Calculated properties

Y$_2$Hf$_2$O$_7$ (#12) by GGA-PBEsol → calculated density 6.141 g/cm³, avg. NN distance r$_{NN}$ 2.006 Å, length of lattice vector a 6.842 Å, b 9.416 Å, cell length c 5.510 Å, β (conventional cell) 99.78 °
PdPt$_2$Au$_2$Ag (#38) by GGA-PBEsol → calculated density 17.47 g/cm³, avg. NN distance r$_{NN}$ 2.773 Å, length of lattice vector a 4.718 Å, b 2.776 Å, cell length c 14.49 Å, mean separation ⟨d⟩ between platinum and its 12 closest neighbors 2.819 Å
Sr$_2$TiPbO$_6$ (#99) by GGA-PBE → calculated density 6.023 g/cm³, avg. NN distance r$_{NN}$ 2.086 Å, length of lattice vector a 5.722 Å, mean separation ⟨d⟩ between strontium and its 12 closest neighbors 2.985 Å
InSc2N3 (Amm2) by GGA-PBEsol → calculated density 4.994 g/cm³, avg. NN distance r$_{NN}$ 2.137 Å, length of lattice vector a 4.563 Å, b 3.718 Å, cell length c 19.35 Å, mean separation ⟨d⟩ between scandium and its 4 closest neighbors 2.172 Å
Ga3Sc2AlP3N3 (Cm) by GGA-PBEsol → calculated density 4.011 g/cm³, avg. NN distance r$_{NN}$ 2.059 Å, length of lattice vector a 6.474 Å, b 10.68 Å, cell length c 5.523 Å, β (conventional cell) 92.41 °
HfSnSi$_2$O$_8$ (#1) by GGA-PBE → calculated density 3.426 g/cm³, avg. NN distance r$_{NN}$ 1.759 Å, length of lattice vector a 5.294 Å, b 5.315 Å, cell length c 9.541 Å, mean separation ⟨d⟩ between tin and its 4 closest neighbors 1.953 Å
Cd$_3$Zn$_3$Se$_3$Te$_2$S (#8) by GGA-PBEsol → calculated density 5.576 g/cm³, avg. NN distance r$_{NN}$ 2.484 Å, length of lattice vector a 7.263 Å, b 12.60 Å, cell length c 7.292 Å, β (conventional cell) 109.3 °
Pd$_6$SiGe$_2$ (#174) by GGA-PBEsol → calculated density 10.31 g/cm³, avg. NN distance r$_{NN}$ 2.481 Å, length of lattice vector a 6.609 Å, cell length c 3.456 Å, mean separation ⟨d⟩ between germanium and its 9 closest neighbors 2.591 Å, mean separation ⟨d⟩ between silicon and its 9 closest neighbors 2.528 Å
Al$_5$InN$_6$ (#157) by GGA-PBE → calculated density 4.045 g/cm³, avg. NN distance r$_{NN}$ 1.921 Å, length of lattice vector a 5.542 Å, cell length c 5.150 Å, mean separation ⟨d⟩ between indium and its 4 closest neighbors 2.157 Å, mean separation ⟨d⟩ between aluminum and its 4 closest neighbors 1.915 Å
In$_3$Ga$_3$AlBN$_8$ (#8) by GGA-PBE → calculated density 5.870 g/cm³, avg. NN distance r$_{NN}$ 1.893 Å, length of lattice vector a 22.07 Å, b 3.293 Å, cell length c 5.647 Å, β (conventional cell) 104.1 °
Sc$_2$PBrCl$_2$ (#123) by GGA-PBE → calculated density 3.142 g/cm³, avg. NN distance r$_{NN}$ 2.561 Å, length of lattice vector a 5.357 Å, cell length c 5.005 Å, mean separation ⟨d⟩ between bromine and its 2 closest neighbors 2.678 Å, mean separation ⟨d⟩ between chlorine and its 2 closest neighbors 2.502 Å
BaPbHfZrO$_6$ (#47) by GGA-PBEsol → calculated density 8.256 g/cm³, avg. NN distance r$_{NN}$ 2.241 Å, length of lattice vector a 4.150 Å, b 5.866 Å, cell length c 5.867 Å, mean separation ⟨d⟩ between barium and its 12 closest neighbors 2.933 Å
HfGeO$_4$ (#46) by GGA-PBE → calculated density 3.212 g/cm³, avg. NN distance r$_{NN}$ 1.812 Å, length of lattice vector a 5.884 Å, b 10.50 Å, cell length c 10.54 Å, mean separation ⟨d⟩ between germanium and its 4 closest neighbors 1.763 Å
In2Ga2AlAs5 (Cm) by GGA-PBEsol → calculated density 5.160 g/cm³, avg. NN distance r$_{NN}$ 2.486 Å, length of lattice vector a 13.67 Å, b 4.122 Å, cell length c 10.11 Å, β (conventional cell) 119.4 °
Li2AlInSe4 (I-4) by GGA-PBEsol → calculated density 3.998 g/cm³, avg. NN distance r$_{NN}$ 2.458 Å, length of lattice vector a 5.921 Å, cell length c 11.17 Å, mean separation ⟨d⟩ between indium and its 4 closest neighbors 2.589 Å, mean separation ⟨d⟩ between aluminum and its 4 closest neighbors 2.398 Å
Hf2Sn2Se3S5 (Cm) by PBE+D3(BJ) → calculated density 5.835 g/cm³, avg. NN distance r$_{NN}$ 2.595 Å, length of lattice vector a 24.70 Å, b 3.693 Å, cell length c 6.382 Å, β (conventional cell) 104.2 °
ordered In$_{0.5}$Sc$_{0.25}$Al$_{0.25}$N (#10) by GGA-PBE → calculated density 6.421 g/cm³, avg. NN distance r$_{NN}$ 2.206 Å, length of lattice vector a 5.528 Å, b 3.204 Å, cell length c 5.536 Å, β (conventional cell) 109.4 °
3R-MoSe$_2$ by PBE+D3(BJ) → calculated density 7.135 g/cm³, avg. NN distance r$_{NN}$ 2.528 Å, length of lattice vector a 3.284 Å, cell length c 18.98 Å, mean separation ⟨d⟩ between selenium and its 3 closest neighbors 2.528 Å [measured: a = 3.292, c = 19.392 Å (3R); MoSe2 (2H, P63/mmc): density 6.9 g/cm³]
Li$_2$CdSiO$_4$ (#20) by GGA-PBE → calculated density 3.748 g/cm³, avg. NN distance r$_{NN}$ 1.802 Å, length of lattice vector a 7.488 Å, b 8.088 Å, cell length c 6.389 Å, mean separation ⟨d⟩ between silicon and its 4 closest neighbors 1.658 Å
KRbCrF$_6$ (#216) by GGA-PBEsol → calculated density 3.342 g/cm³, avg. NN distance r$_{NN}$ 2.079 Å, length of lattice vector a 8.328 Å
Si$_3$C (#115) by GGA-PBEsol → calculated density 2.744 g/cm³, avg. NN distance r$_{NN}$ 2.051 Å, mean separation ⟨d⟩ between carbon and its 4 closest neighbors 1.977 Å, mean separation ⟨d⟩ between silicon and its 4 closest neighbors 2.175 Å
InGaScAlO$_6$ (#146) by GGA-PBEsol → calculated density 5.516 g/cm³, avg. NN distance r$_{NN}$ 1.952 Å, length of lattice vector a 5.130 Å, cell length c 13.97 Å, mean separation ⟨d⟩ between aluminum and its 6 closest neighbors 1.937 Å, mean separation ⟨d⟩ between scandium and its 6 closest neighbors 2.126 Å
ordered TiNiSi$_{0.5}$Ge$_{0.5}$ (#115) by GGA-PBEsol → calculated density 6.084 g/cm³, avg. NN distance r$_{NN}$ 2.398 Å, mean separation ⟨d⟩ between silicon and its 4 closest neighbors 2.385 Å, mean separation ⟨d⟩ between germanium and its 4 closest neighbors 2.425 Å
VMo$_3$Co$_4$Si$_4$ (#215) by GGA-PBE → calculated density 6.797 g/cm³, avg. NN distance r$_{NN}$ 2.385 Å, length of lattice vector a 5.516 Å, mean separation ⟨d⟩ between vanadium and its 4 closest neighbors 2.380 Å, mean separation ⟨d⟩ between molybdenum and its 4 closest neighbors 2.391 Å
TeSe$_{11}$ (#5) by r2SCAN+D3(BJ) → calculated density 4.983 g/cm³, avg. NN distance r$_{NN}$ 2.403 Å, length of lattice vector a 15.06 Å, b 8.657 Å, cell length c 5.093 Å, β (conventional cell) 90.13 °
ScGaIn$_2$O$_6$ (#146) by GGA-PBEsol → calculated density 6.254 g/cm³, avg. NN distance r$_{NN}$ 2.032 Å, length of lattice vector a 5.335 Å, cell length c 14.23 Å, mean separation ⟨d⟩ between scandium and its 6 closest neighbors 2.119 Å, mean separation ⟨d⟩ between gallium and its 6 closest neighbors 2.028 Å
ordered Al$_{0.6}$In$_{0.2}$Ga$_{0.2}$As (#6) by r²SCAN → calculated density 4.454 g/cm³, avg. NN distance r$_{NN}$ 2.466 Å, length of lattice vector a 7.046 Å, b 4.078 Å, cell length c 16.77 Å, β (conventional cell) 98.00 °
In2Ga4PSbAs4 (Pm) by GGA-PBE → calculated density 5.084 g/cm³, avg. NN distance r$_{NN}$ 2.503 Å, length of lattice vector a 7.286 Å, b 4.200 Å, cell length c 10.26 Å, β (conventional cell) 90.23 °
Hf2TiGeO8 (P2) by GGA-PBEsol → calculated density 6.782 g/cm³, avg. NN distance r$_{NN}$ 1.927 Å, length of lattice vector a 5.420 Å, b 5.435 Å, cell length c 5.702 Å, β (conventional cell) 118.0 °
MgCdZn2O4 (I4/mmm) by GGA-PBEsol → calculated density 6.490 g/cm³, avg. NN distance r$_{NN}$ 2.130 Å, length of lattice vector a 4.405 Å, cell length c 8.743 Å, mean separation ⟨d⟩ between magnesium and its 6 closest neighbors 2.145 Å, mean separation ⟨d⟩ between cadmium and its 6 closest neighbors 2.248 Å
Ba2CaPbO (P4/mmm) by GGA-PBE → calculated density 5.797 g/cm³, avg. NN distance r$_{NN}$ 2.852 Å, length of lattice vector a 5.579 Å, cell length c 4.951 Å, mean separation ⟨d⟩ between barium and its 2 closest neighbors 2.789 Å, mean separation ⟨d⟩ between calcium and its 2 closest neighbors 2.476 Å
B4As2BiSb (P-42m) by GGA-PBE → calculated density 6.558 g/cm³, avg. NN distance r$_{NN}$ 2.174 Å, mean separation ⟨d⟩ between antimony and its 4 closest neighbors 2.256 Å, mean separation ⟨d⟩ between bismuth and its 4 closest neighbors 2.312 Å